Computed values

Compound & Symmetry & Case & Functional & Result & expt. \\
\hline
ordered Hf$_{0.2}$Zr$_{0.8}$N & Immm & - & r2SCAN & a-axis length 3.231 Å; cell parameter along the b axis 4.573 Å; lattice parameter c 16.18 Å; calculated density 8.521 g/cc; ⟨d$_{NN}$⟩ 2.272 Å & - \\
ordered Ta$_{1.5}$Nb$_{1.5}$Sn & Pmm2 & +1% uniaxial deformation along [100] & PBEsol & a-axis length 5.253 Å; cell parameter along the b axis 5.312 Å; lattice parameter c 5.233 Å; calculated density 12.04 g/cc; ⟨d$_{NN}$⟩ 2.677 Å; shortest Nb–X distance (X in the first shell) 2.557 Å & - \\
ordered Sc$_{0.6}$In$_{0.4}$N & R$\bar{3}$m & - & PBEsol & a-axis length 3.234 Å; lattice parameter c 38.91 Å; calculated density 6.143 g/cc; ⟨d$_{NN}$⟩ 2.255 Å; shortest In–X distance (X in the first shell) 2.314 Å; maximum first-shell In–neighbour separation r$_{max}$ 2.315 Å & - \\
ordered ZnS$_{0.4}$Se$_{0.4}$Te$_{0.2}$ & R3m & (0001)-plane biaxial strain: +1.6% & PBEsol & a-axis length 4.032 Å; lattice parameter c 48.28 Å; calculated density 4.958 g/cc; ⟨d$_{NN}$⟩ 2.404 Å; shortest Se–X distance (X in the first shell) 2.426 Å; maximum first-shell Se–neighbour separation r$_{max}$ 2.460 Å & - \\
tantalum (Ta) & Im$\bar{3}$m & - & r2SCAN & a-axis length 3.308 Å; calculated density 16.60 g/cc; ⟨d$_{NN}$⟩ 2.865 Å; minimum nearest-neighbour distance for Ta 2.865 Å & a = 3.3 Å (bcc, 298 K), density = 16.6 g/cm³ (bulk) \\
Pb$_{3}$Hg$_{2}$Te$_{5}$ & C2/m & - & PBEsol & a-axis length 14.57 Å; cell parameter along the b axis 4.456 Å; lattice parameter c 10.81 Å; calculated density 8.993 g/cc; ⟨d$_{NN}$⟩ 3.086 Å; conventional unit cell angle β 119.1 deg & - \\
Pd$_{3}$Cd$_{3}$Sb$_{2}$ & Pm & (010)-plane biaxial strain: +1% & PBEsol & a-axis length 5.477 Å; cell parameter along the b axis 4.415 Å; lattice parameter c 6.658 Å; calculated density 9.661 g/cc; ⟨d$_{NN}$⟩ 2.740 Å; shortest Sb–X distance (X in the first shell) 2.686 Å & - \\
Sn3Si5 & P-43m & -1.2% uniaxial strain along [111] & PBEsol & a-axis length 5.835 Å; calculated density 4.151 g/cc; ⟨d$_{NN}$⟩ 2.457 Å; shortest Si–X distance (X in the first shell) 2.384 Å; maximum first-shell Si–neighbour separation r$_{max}$ 2.578 Å; average Poisson strain 0.246 % & - \\